| crystal | space group | method | Voigt–Reuss–Hill shear modulus [GPa] | modulus of elasticity (Hill average) [GPa] | VRH Poisson's ratio | polycrystalline P-wave velocity [km/s] | S-wave velocity of the polycrystalline material [km/s] | Debye characteristic temperature from elastic data [K] |
|---|---|---|---|---|---|---|---|---|
| Hf2ZrV | Imm2, orthorhombic | PET-OMat-S (machine-learned potential) | 22.08 | 61.56 | 0.394 | 3.542 | 1.480 | 181.9 |